crystal	space group	case	theory	remark	result
ordered Na0.5Li0.5S	P63/mmc, no. 194	+1.5% equibiaxial strain in (0001)	DFT (r2SCAN)	-	directional harmonic mean hole mass ⟨1/m_h*⟩⁻¹ 0.855 m₀; energy relative to the unstrained structure 2.220 meV/atom; average in-plane stress (tensile positive) 1.194 GPa
SnGeSi2O8	Immm, no. 71	+4.5% shear, axes [001] and [100]	rSCAN	-	directional harmonic mean hole mass ⟨1/m_h*⟩⁻¹ 1.329 m₀; energy relative to the unstrained structure 6.520 meV/atom; shear stress component 5.002 GPa
ordered Ba0.75Sr0.25Te	Pm-3m, no. 221	+2% uniaxial strain parallel to [110]	DFT (r2SCAN)	-	directional harmonic mean hole mass ⟨1/m_h*⟩⁻¹ 0.418 m₀; energy relative to the unstrained structure 2.042 meV/atom; uniaxial stress σ (positive in tension) 0.772 GPa
Sn2CN4	Aea2	-	RPBE	doubtful	directional harmonic mean hole mass ⟨1/m_h*⟩⁻¹ 1.278 m₀
lithium tellurite	Cc, no. 9	-	DFT-PBE	doubtful	directional harmonic mean hole mass ⟨1/m_h*⟩⁻¹ 2.210 m₀
KBaZrNbO6	F-43m, no. 216	-0.8% equibiaxial strain in (001)	SCAN	doubtful	directional harmonic mean hole mass ⟨1/m_h*⟩⁻¹ 1.387 m₀
KTl2AsO4	I-42m, no. 121	-	DFT-PBEsol	-	directional harmonic mean hole mass ⟨1/m_h*⟩⁻¹ 0.400 m₀
WGe3O8	C2, no. 5	-	DFT-PBE	-	directional harmonic mean hole mass ⟨1/m_h*⟩⁻¹ 7.274 m₀
Sc4In3N7	C2/m, no. 12	-	r2SCAN+D3(BJ)	doubtful	directional harmonic mean hole mass ⟨1/m_h*⟩⁻¹ 0.691 m₀
InBN2	P3m1, no. 156	-	DFT-PBEsol	doubtful: the gap is so narrow that the bands may be inverted	directional harmonic mean hole mass ⟨1/m_h*⟩⁻¹ 0.190 m₀
InGa3Al2Sb6	P3m1	-	DFT (r2SCAN)	doubtful: the gap is so narrow that the bands may be inverted	directional harmonic mean hole mass ⟨1/m_h*⟩⁻¹ 0.111 m₀
Mg2TiSnO6	R3, no. 146	-	DFT-PBEsol	doubtful	directional harmonic mean hole mass ⟨1/m_h*⟩⁻¹ 1.730 m₀